Relaxed structures from a DFT study of interstitial Cu at the Ga core of the Lomer edge dislocation in GaAs (F-43m)

They can include metastable forms and reference structures, such as a clean host or a free molecule. Learned potentials proposed many of the starting structures, and made any amorphous part.

The defect in the dipole's cell (As280CuGa280, charge -1), relaxed in r2SCAN:
561
Lattice="19.9079 -20.1493 -2.0116 19.9108 20.1493 1.9971 0 0 16.0337" pbc="T T T"
Ga 19.928 -18.004 -0.01
As 22.016 -16.561 -0.011
As 18.074 -16.49 -0.007
Ga 24.432 -12.287 -0.011
Ga 20.448 -12.239 -0.007
Ga 16.547 -12.14 -0.007
Ga 12.632 -11.98 -0.005
As 26.517 -10.901 -0.012
As 22.462 -10.805 -0.008
As 10.618 -10.672 -0.004
As 14.639 -10.676 -0.006
As 18.534 -10.75 -0.008
Ga 8.633 -6.674 -0.003
Ga 12.601 -6.673 -0.005
Ga 16.505 -6.562 -0.006
Ga 20.382 -6.474 -0.008
Ga 24.398 -6.466 -0.01
Ga 28.488 -6.388 -0.011
Ga 32.564 -6.386 -0.012
As 10.616 -5.361 -0.005
As 6.726 -5.224 -0.004
As 14.508 -5.223 -0.005
As 18.365 -5.039 -0.007
As 22.332 -5.028 -0.009
As 26.373 -4.978 -0.008
As 34.679 -4.976 -0.015
As 30.526 -4.874 -0.012
Ga 9.401 -1.242 0
Ga 11.838 -1.238 -0.003
Ga 5.519 -0.843 -0.008
Ga 15.703 -0.833 -0.007
Ga 1.52 -0.745 -0.001
Ga 19.712 -0.745 -0.009
Ga 23.747 -0.699 -0.006
Ga 37.306 -0.697 -0.017
Ga 27.8 -0.626 -0.011
Ga 33.25 -0.625 -0.012
As 19.541 -19.403 1.995
Ga 18.298 -15.082 1.998
Ga 22.244 -15.142 1.996
As 20.331 -13.657 1.998
As 24.329 -13.735 1.996
As 16.474 -13.515 1.997
Ga 18.536 -9.357 1.997
Ga 22.467 -9.36 1.996
Ga 26.509 -9.404 1.992
Ga 30.526 -9.392 1.99
Ga 10.617 -9.331 2
Ga 14.629 -9.331 1.999
As 8.608 -8.014 2.001
As 12.626 -8.014 1.999
As 16.581 -7.93 1.998
As 20.478 -7.898 1.996
As 24.477 -7.93 1.994
As 28.507 -7.888 1.992
Ga 10.617 -4.03 2
Ga 6.84 -3.866 2.001
Ga 14.393 -3.863 1.999
Ga 18.178 -3.628 1.997
Ga 22.148 -3.596 1.995
Ga 26.241 -3.517 1.997
Ga 34.81 -3.515 1.99
Ga 30.526 -3.368 1.993
As 8.789 -2.515 2
As 12.443 -2.513 2
As 5.107 -2.225 2.002
As 16.123 -2.221 1.998
As 20.062 -2.148 1.996
As 24.073 -2.12 1.998
As 36.98 -2.117 1.988
As 28.225 -2.012 1.993
As 32.824 -2.011 1.993
Ga 7.988 1.847 2.001
Ga 13.11 1.888 1.999
Ga 4.005 2.089 2.003
Ga 17.215 2.088 1.997
Ga 21.211 2.144 1.998
Ga 25.116 2.214 1.995
Ga 35.935 2.215 1.991
Ga 28.792 2.672 1.996
Ga 32.258 2.672 1.99
As 10.62 3.006 1.999
As 6.172 3.491 2.002
As 15.03 3.464 1.999
As 19.119 3.583 2
As 23.066 3.658 1.995
As 26.771 3.932 1.996
As 34.28 3.932 1.99
As 30.525 4.272 1.993
Cu 11.728 5.18 2.003
Ga 8.609 7.708 2
Ga 12.687 7.798 2.001
Ga 16.737 7.861 2
Ga 20.705 7.912 1.996
Ga 24.601 8.01 1.996
Ga 28.514 8.169 1.994
As 10.622 9.239 2
As 14.682 9.289 2
As 18.696 9.35 1.997
As 22.616 9.402 1.996
As 26.508 9.474 1.995
Ga 24.64 13.587 1.995
Ga 16.749 13.69 1.998
Ga 20.762 13.675 1.997
As 18.814 15.125 1.998
As 22.779 15.109 1.994
Ga 19.937 -18.002 3.999
As 22.033 -16.564 3.999
As 18.08 -16.491 4.002
Ga 24.426 -12.284 4.002
Ga 20.446 -12.238 4.002
Ga 16.545 -12.139 4.001
Ga 12.631 -11.98 4.004
As 26.503 -10.893 3.998
As 22.457 -10.803 4.002
As 10.616 -10.672 4.005
As 14.637 -10.676 4.003
As 18.532 -10.749 4.001
Ga 8.633 -6.674 4.005
Ga 12.601 -6.673 4.004
Ga 16.505 -6.562 4.003
Ga 20.382 -6.474 4.001
Ga 24.398 -6.467 3.998
Ga 28.489 -6.389 3.998
Ga 32.563 -6.388 3.998
As 10.616 -5.361 4.005
As 6.726 -5.224 4.006
As 14.508 -5.223 4.003
As 18.365 -5.039 4.002
As 22.333 -5.028 3.999
As 26.373 -4.979 4.001
As 34.678 -4.976 3.994
As 30.526 -4.873 3.997
Ga 9.401 -1.242 4
Ga 11.838 -1.238 4.003
Ga 5.519 -0.843 4.012
Ga 15.703 -0.833 4.004
Ga 1.52 -0.745 4.009
Ga 19.712 -0.745 4.001
Ga 23.747 -0.699 4.002
Ga 37.306 -0.697 3.993
Ga 27.799 -0.626 3.998
Ga 33.25 -0.625 3.997
As 7.723 0.502 4.028
As 13.503 0.515 4.006
As 3.66 0.69 4.011
As 17.571 0.691 4.003
As 21.601 0.745 4.003
As 25.618 0.839 3.999
As 35.435 0.839 3.996
As 29.281 1.336 4
As 31.769 1.336 3.994
Ga 6.372 4.911 4.021
Ga 14.884 4.904 4.005
Ga 18.908 5.004 4.005
Ga 22.848 5.066 4
Ga 26.683 5.303 4
Ga 34.371 5.303 3.995
Ga 30.528 5.571 3.997
As 8.555 6.207 4.017
As 12.71 6.23 4.015
As 16.827 6.413 4.006
As 20.818 6.493 4
As 24.67 6.635 4.001
As 28.519 6.837 3.998
As 32.535 6.837 3.996
Ga 14.645 10.765 4.012
Ga 18.68 10.792 4.003
Ga 22.61 10.794 4.001
Ga 26.516 10.818 3.999
As 16.676 12.231 4.005
As 24.564 12.219 3.999
As 12.637 12.263 4.004
As 20.668 12.253 4.002
Ga 22.964 16.519 4
Ga 18.996 16.556 4.003
As 21.082 18.001 4.001
Ga 10.513 4.572 4.089
As 19.546 -19.402 6.003
Ga 18.3 -15.082 6.006
Ga 22.251 -15.141 6.003
As 20.334 -13.658 6.006
As 24.339 -13.739 6.003
As 16.475 -13.515 6.005
Ga 18.535 -9.356 6.005
Ga 22.465 -9.358 6.006
Ga 26.504 -9.401 6.003
Ga 30.522 -9.395 6.008
Ga 10.617 -9.331 6.009
Ga 14.629 -9.331 6.007
As 8.607 -8.015 6.01
As 12.625 -8.014 6.008
As 16.58 -7.93 6.007
As 20.477 -7.898 6.005
As 24.474 -7.927 6.004
As 28.505 -7.888 6.002
Ga 10.617 -4.027 6.008
Ga 6.843 -3.863 6.01
Ga 14.392 -3.862 6.007
Ga 18.176 -3.627 6.007
Ga 22.147 -3.596 6.003
Ga 26.241 -3.517 6.005
Ga 34.81 -3.515 5.999
Ga 30.526 -3.369 6.002
As 8.791 -2.51 6.008
As 12.442 -2.511 6.008
As 5.108 -2.224 6.018
As 16.122 -2.219 6.01
As 20.061 -2.148 6.006
As 24.072 -2.12 6.007
As 36.98 -2.117 5.997
As 28.225 -2.012 6.002
As 32.825 -2.011 6.001
Ga 8.149 1.903 6.02
Ga 13.093 1.896 6.007
Ga 4.034 2.094 6.014
Ga 17.201 2.095 6.007
Ga 21.207 2.145 6.007
Ga 25.115 2.215 6.003
Ga 35.939 2.215 6
Ga 28.792 2.672 6.005
Ga 32.26 2.672 5.998
As 10.619 3.066 6.046
As 6.222 3.466 6.017
As 15.014 3.467 6.01
As 19.113 3.583 6.009
As 23.064 3.658 6.004
As 26.77 3.932 6.004
As 34.282 3.931 5.999
As 30.526 4.272 6.002
Ga 8.587 7.718 6.023
Ga 16.717 7.862 6.012
Ga 20.697 7.911 6.005
Ga 24.597 8.01 6.005
Ga 28.512 8.169 6.003
As 10.596 9.248 6.008
As 14.639 9.259 6.007
As 18.684 9.346 6.006
As 22.61 9.401 6.005
As 26.505 9.473 6.003
Ga 24.64 13.587 6.004
Ga 16.75 13.691 6.01
Ga 20.762 13.676 6.007
As 18.815 15.125 6.008
As 22.779 15.109 6.005
Ga 12.614 7.763 6.054
Ga 19.941 -18.001 8.007
As 22.037 -16.564 8.006
As 18.081 -16.491 8.01
Ga 24.43 -12.285 8.006
Ga 20.447 -12.238 8.01
Ga 16.546 -12.14 8.01
Ga 12.631 -11.98 8.012
As 26.508 -10.894 8.005
As 22.459 -10.805 8.009
As 10.616 -10.672 8.013
As 14.638 -10.676 8.011
As 18.533 -10.75 8.009
Ga 8.633 -6.673 8.014
Ga 12.6 -6.672 8.012
Ga 16.503 -6.561 8.011
Ga 20.381 -6.473 8.009
Ga 24.396 -6.465 8.007
Ga 28.487 -6.388 8.006
Ga 32.563 -6.389 8.005
As 10.616 -5.359 8.013
As 6.727 -5.223 8.014
As 14.507 -5.222 8.012
As 18.364 -5.038 8.011
As 22.331 -5.027 8.008
As 26.372 -4.978 8.009
As 34.678 -4.978 8.002
As 30.526 -4.874 8.005
Ga 9.401 -1.237 8.013
Ga 11.836 -1.236 8.012
Ga 5.539 -0.826 8.017
Ga 15.695 -0.826 8.012
Ga 1.528 -0.741 8.017
Ga 19.707 -0.742 8.01
Ga 23.745 -0.698 8.011
Ga 37.309 -0.696 8.001
Ga 27.799 -0.626 8.006
Ga 33.251 -0.624 8.005
As 7.742 0.522 8.02
As 13.492 0.524 8.017
As 3.669 0.694 8.018
As 17.565 0.695 8.011
As 21.598 0.746 8.012
As 25.616 0.839 8.007
As 35.437 0.84 8.004
As 29.281 1.335 8.009
As 31.77 1.336 8.003
Ga 10.61 4.636 8.024
Ga 6.393 4.912 8.019
Ga 14.841 4.913 8.012
Ga 18.893 5.007 8.013
Ga 22.842 5.067 8.008
Ga 26.681 5.303 8.009
Ga 34.372 5.303 8.003
Ga 30.527 5.571 8.006
As 8.577 6.207 8.018
As 12.651 6.206 8.013
As 16.803 6.409 8.014
As 20.808 6.492 8.009
As 24.666 6.634 8.009
As 28.518 6.836 8.007
As 32.535 6.836 8.005
Ga 14.638 10.751 8.016
Ga 18.677 10.791 8.011
Ga 22.608 10.793 8.01
Ga 26.515 10.818 8.008
As 16.669 12.224 8.011
As 24.563 12.219 8.008
As 12.635 12.26 8.013
As 20.666 12.251 8.01
Ga 22.966 16.52 8.011
Ga 18.997 16.557 8.012
As 21.083 18.002 8.011
As 19.546 -19.402 10.011
Ga 18.301 -15.082 10.014
Ga 22.251 -15.141 10.009
As 20.334 -13.658 10.014
As 24.339 -13.739 10.009
As 16.475 -13.515 10.014
Ga 18.534 -9.356 10.013
Ga 22.465 -9.359 10.012
Ga 26.504 -9.401 10.007
Ga 30.522 -9.395 10.003
Ga 10.617 -9.331 10.017
Ga 14.628 -9.331 10.015
As 8.607 -8.015 10.018
As 12.625 -8.013 10.016
As 16.58 -7.93 10.015
As 20.477 -7.898 10.013
As 24.474 -7.927 10.011
As 28.505 -7.888 10.009
Ga 10.617 -4.027 10.017
Ga 6.844 -3.862 10.018
Ga 14.392 -3.861 10.016
Ga 18.175 -3.625 10.015
Ga 22.147 -3.595 10.012
Ga 26.24 -3.517 10.014
Ga 34.811 -3.515 10.006
Ga 30.526 -3.368 10.009
As 8.792 -2.51 10.017
As 12.443 -2.51 10.017
As 5.114 -2.219 10.018
As 16.12 -2.217 10.015
As 20.06 -2.147 10.013
As 24.071 -2.119 10.015
As 36.981 -2.117 10.004
As 28.225 -2.012 10.01
As 32.825 -2.011 10.009
Ga 8.174 1.911 10.018
Ga 13.059 1.912 10.016
Ga 4.044 2.099 10.02
Ga 17.19 2.1 10.014
Ga 21.203 2.146 10.015
Ga 25.113 2.215 10.011
Ga 35.94 2.216 10.008
Ga 28.791 2.672 10.013
Ga 32.26 2.672 10.007
As 10.616 3.099 10.017
As 6.234 3.465 10.018
As 14.997 3.469 10.015
As 19.105 3.584 10.016
As 23.06 3.658 10.012
As 26.769 3.932 10.013
As 34.282 3.931 10.007
As 30.526 4.272 10.01
Ga 8.598 7.721 10.017
Ga 12.635 7.724 10.017
Ga 16.713 7.864 10.016
Ga 20.696 7.912 10.013
Ga 24.597 8.01 10.013
Ga 28.512 8.169 10.011
As 10.616 9.237 10.017
As 14.635 9.256 10.017
As 18.683 9.345 10.013
As 22.61 9.4 10.013
As 26.505 9.473 10.012
Ga 24.641 13.588 10.012
Ga 16.746 13.686 10.016
Ga 20.761 13.675 10.015
As 18.813 15.123 10.015
As 22.778 15.109 10.014
Ga 19.937 -18.002 12.015
As 22.033 -16.564 12.013
As 18.08 -16.491 12.018
Ga 24.426 -12.284 12.01
Ga 20.446 -12.238 12.017
Ga 16.545 -12.139 12.017
Ga 12.631 -11.98 12.02
As 26.503 -10.893 12.011
As 22.457 -10.803 12.016
As 10.616 -10.672 12.021
As 14.637 -10.676 12.019
As 18.532 -10.749 12.017
Ga 8.634 -6.673 12.022
Ga 12.601 -6.672 12.02
Ga 16.504 -6.561 12.019
Ga 20.382 -6.474 12.017
Ga 24.398 -6.467 12.016
Ga 28.489 -6.389 12.014
Ga 32.563 -6.388 12.011
As 10.616 -5.359 12.021
As 6.727 -5.223 12.022
As 14.507 -5.222 12.02
As 18.365 -5.039 12.018
As 22.332 -5.028 12.016
As 26.373 -4.979 12.018
As 34.679 -4.976 12.009
As 30.526 -4.874 12.014
Ga 9.4 -1.237 12.021
Ga 11.836 -1.237 12.022
Ga 5.539 -0.826 12.02
Ga 15.694 -0.826 12.018
Ga 1.527 -0.741 12.024
Ga 19.707 -0.742 12.017
Ga 23.745 -0.698 12.019
Ga 37.309 -0.696 12.008
Ga 27.799 -0.626 12.014
Ga 33.251 -0.625 12.013
As 7.742 0.521 12.015
As 13.492 0.524 12.015
As 3.669 0.693 12.022
As 17.565 0.695 12.015
As 21.598 0.746 12.019
As 25.616 0.839 12.015
As 35.438 0.84 12.012
As 29.281 1.335 12.017
As 31.77 1.336 12.011
Ga 10.61 4.636 12.009
Ga 6.393 4.912 12.017
Ga 14.841 4.913 12.018
Ga 18.893 5.007 12.02
Ga 22.842 5.067 12.016
Ga 26.681 5.303 12.017
Ga 34.372 5.303 12.011
Ga 30.527 5.571 12.014
As 8.577 6.207 12.016
As 12.652 6.206 12.021
As 16.803 6.409 12.019
As 20.808 6.492 12.017
As 24.666 6.634 12.017
As 28.518 6.836 12.015
As 32.535 6.836 12.013
Ga 14.637 10.751 12.018
Ga 18.677 10.791 12.017
Ga 22.609 10.794 12.017
Ga 26.515 10.818 12.016
As 16.669 12.224 12.019
As 24.564 12.219 12.016
As 12.635 12.26 12.021
As 20.666 12.251 12.018
Ga 22.97 16.524 12.016
Ga 18.999 16.557 12.018
As 21.085 18.003 12.017
As 19.541 -19.403 14.019
Ga 18.298 -15.082 14.022
Ga 22.244 -15.142 14.017
As 20.331 -13.657 14.022
As 24.329 -13.735 14.015
As 16.474 -13.515 14.022
Ga 18.536 -9.357 14.022
Ga 22.467 -9.36 14.021
Ga 26.509 -9.405 14.018
Ga 30.526 -9.392 14.02
Ga 10.617 -9.331 14.025
Ga 14.629 -9.331 14.023
As 8.608 -8.014 14.026
As 12.626 -8.014 14.024
As 16.581 -7.93 14.023
As 20.478 -7.899 14.022
As 24.477 -7.93 14.021
As 28.507 -7.888 14.019
Ga 10.617 -4.028 14.025
Ga 6.843 -3.863 14.026
Ga 14.392 -3.862 14.025
Ga 18.176 -3.627 14.022
Ga 22.148 -3.596 14.02
Ga 26.241 -3.517 14.021
Ga 34.811 -3.515 14.014
Ga 30.526 -3.368 14.018
As 8.791 -2.51 14.025
As 12.443 -2.511 14.025
As 5.109 -2.225 14.019
As 16.122 -2.219 14.021
As 20.061 -2.148 14.02
As 24.072 -2.12 14.023
As 36.98 -2.117 14.012
As 28.225 -2.012 14.018
As 32.825 -2.011 14.017
Ga 8.149 1.903 14.015
Ga 13.091 1.897 14.024
Ga 4.034 2.094 14.026
Ga 17.201 2.095 14.02
Ga 21.207 2.145 14.023
Ga 25.115 2.215 14.019
Ga 35.939 2.215 14.016
Ga 28.792 2.672 14.021
Ga 32.26 2.672 14.015
As 10.619 3.067 13.987
As 6.222 3.465 14.02
As 15.014 3.467 14.02
As 19.112 3.583 14.023
As 23.063 3.658 14.02
As 26.77 3.932 14.021
As 34.282 3.931 14.016
As 30.526 4.272 14.018
Ga 8.587 7.718 14.011
Ga 12.614 7.763 13.98
Ga 16.717 7.862 14.021
Ga 20.697 7.911 14.02
Ga 24.597 8.01 14.021
Ga 28.513 8.169 14.019
As 10.596 9.248 14.026
As 14.639 9.259 14.028
As 18.684 9.346 14.021
As 22.611 9.4 14.021
As 26.505 9.473 14.02
Ga 24.642 13.588 14.02
Ga 16.75 13.691 14.02
Ga 20.763 13.676 14.02
As 18.815 15.126 14.021
As 22.779 15.109 14.018
Ga 10.518 4.574 15.944
As 7.723 0.502 16.008
As 13.503 0.515 16.026
As 3.66 0.69 16.03
As 17.571 0.691 16.023
As 21.601 0.745 16.027
As 25.618 0.838 16.023
As 35.435 0.839 16.021
As 29.281 1.335 16.025
As 31.769 1.336 16.019
Ga 6.372 4.911 16.015
Ga 14.883 4.903 16.026
Ga 18.908 5.004 16.028
Ga 22.848 5.066 16.025
Ga 26.683 5.303 16.025
Ga 34.371 5.303 16.02
Ga 30.528 5.571 16.023
As 8.556 6.207 16.017
As 12.709 6.23 16.019
As 16.826 6.413 16.028
As 20.817 6.493 16.025
As 24.67 6.635 16.026
As 28.519 6.837 16.023
As 32.535 6.837 16.021
Ga 14.646 10.766 16.022
Ga 18.681 10.792 16.024
Ga 22.61 10.794 16.025
Ga 26.516 10.818 16.024
As 16.676 12.231 16.024
As 24.565 12.219 16.024
As 12.637 12.263 16.029
As 20.668 12.252 16.025
Ga 22.966 16.52 16.023
Ga 18.997 16.557 16.026
As 21.083 18.002 16.025
